crystal	symmetry	case	functional	remark	result	experiment
β-Ti3Au	-	Pb_Ti defect, 1 in every 24 substituted	optB88-vdW	-	density of states within about 0.4 eV of the Fermi level 1.150 states/eV per atom	-
Sc6Au5Ag	Cmmm, no. 65	-	HSE06 hybrid DFT	doubtful: it includes the strain energy of another functional's geometry	energy of formation -0.77 eV per atom	-
Sr5As3	P63/mcm, no. 193	Si_As defect, 1 in every 12 substituted	HISS	-	density of states within about 0.4 eV of the Fermi level 0.197 states/eV per atom	-
K2TaSnO6	Fm-3m, no. 225	Sb_Sn defect, 1 in every 4 substituted	r²SCAN+D3(BJ)+SOC	-	density of states within about 0.4 eV of the Fermi level 0.422 states/eV per atom	-
Ba2Ag2S2Se	C2/m	(001) surface, 11.9 Å film	DFT (PBEsol)	-	electron affinity 3.05 eV	-
Nb3MoCu2Al6	P3m1, no. 156	-	HSE06 hybrid DFT	doubtful: it includes the strain energy of another functional's geometry	energy of mixing from Nb2CuAl3 and Mo2CuAl3 in the P63/mmc structure -11.91 meV/atom	-
In (indium metal)	P63/m, no. 176	(10-11) face, film 8.2 angstroms in thickness	HSE06 hybrid DFT	-	density of states within about 0.2 eV of the Fermi level 0.327 states/eV per atom	-
Li4Cl3Br	Pm-3m, no. 221	Pb_Li defect (next to 6 Cl), 1 in every 32 substituted	r2SCAN meta-GGA	-	net spin moment of the cell 0.998 μB; largest spin moment on one atom 0.323 μB	-
La2Pt3AgGe4	P-4m2, no. 115	V_Pt^× defect (4-fold site), supercell size: 30 atoms, reference: pure elements	HSE06 hybrid DFT	doubtful: it includes the strain energy of another functional's geometry	defect formation energy 2.13 eV	-
ScTi3In3 (0001)	P63/m, no. 176	film 9.4 angstroms in thickness	r2SCAN meta-GGA	-	density of states within about 0.2 eV of the Fermi level 1.018 states/eV per atom	-
InGaAl3N5	Cm	Si substituting for Al (site 2 of 3), 1 in 9	r2SCAN meta-GGA	-	lattice constant a 10.55 Å; lattice constant b 3.176 Å; lattice constant c 7.864 Å; mean distance from the doped site to its 4 nearest neighbours 1.787 Å; change in volume per atom -0.103 %	-
MnP-type palladium monosilicide	Pnma, no. 62	-	MACE-MPA-0 (machine-learned potential)	-	energy of formation -0.55 eV per atom	formation enthalpy -57.7 kJ/mol (298 K)
CoGe2	C2/m	(100) surface, 10.8 Å film	HSE06 hybrid DFT	-	calculated band gap 0.00 eV	bulk CoGe2 (phase not stated): band gap 0 eV (metallic, no gap)
Ag8Ge	I4/mmm, no. 139	-	HSE06 hybrid DFT	-	calculated band gap 0.00 eV	-
Y2BiTe	R-3m, no. 166	I_Te defect, 1 in every 7 substituted	DFT (PBEsol)	-	density of states within about 0.4 eV of the Fermi level 0.454 states/eV per atom	-
W3MoSe3Te5	P3m1, no. 156	Nb_W defect (next to 6 Se), 1 in every 9 substituted	HSE06 hybrid DFT	doubtful: it includes the strain energy of another functional's geometry	substitution energy -1.41 eV	-